tetragonal intermetallic Pd2AuGa2 [#127] was studied in r2SCAN meta-GGA, where its E_f equals -0.5 eV/atom.
monoclinic K2HOCl [#11] was studied in r2SCAN meta-GGA, where its E_f equals -1.8 eV/atom.
Within SevenNet-0 (machine-learned potential), tetragonal CeCo2Ge2 (cerium cobalt germanide) [#139] is found to have an E_f of -0.6 eV/atom.
Within DFT-LDA, monoclinic Cd3TeSe2 [#5] (remark: doubtful: it includes the strain energy of another functional's geometry) is found to have an E_f of -0.4 eV/atom.
rhombohedral Co3RhTe4Br4 [#160] was studied in HSE06 hybrid DFT (remark: doubtful: it includes the strain energy of another functional's geometry), where its E_f equals -0.5 eV/atom.
monoclinic Nb2PdS6 (niobium palladium sulfide) [#12] was studied in TM (remark: doubtful: it includes the strain energy of another functional's geometry), where its E_f equals -0.9 eV/atom.
monoclinic intermetallic Zr8Ir5RhCo2 [#8] was studied in r2SCAN+rVV10, where its E_f equals -0.7 eV/atom.
Within PET-MAD-S 1.6 (machine-learned potential), tetragonal Ag4CuAuN2Te8 [#81] is found to have an E_f of 0.3 eV/atom.
tetragonal ZrMn2B2 (zirconium manganese boride) [#139] was studied in SevenNet-0 (machine-learned potential), where its E_f equals -0.6 eV/atom.
Within r2SCAN+D3(BJ)-ATM, orthorhombic SbAsTe3 [#62] is found to have an E_f of -0.1 eV/atom.
Within DFT (PBEsol), Cs3Rb2AuBi2 [R-3m] is found to have an E_f of -0.4 eV/atom.
Within DFT-LDA, hexagonal intermetallic Zr3Nb3Sn2Pb [#189] (remark: doubtful: it includes the strain energy of another functional's geometry) is found to have an E_f of -0.2 eV/atom.
Within DFT (PBEsol), Ta3Sn [Pm-3n] is found to have an E_f of -0.1 eV/atom.
Within DFT (PBEsol), tetragonal intermetallic BaCaLa [#129] is found to have an E_f of 0.1 eV/atom.
Within WC, hexagonal intermetallic Mg3Y3Rh2Zn [#189] (remark: doubtful: it includes the strain energy of another functional's geometry) is found to have an E_f of -0.5 eV/atom.
Within HSE06 hybrid DFT, monoclinic ordered Cs0.5Rb0.5Ag3Se2 [#8] is found to have an E_f of -0.5 eV/atom.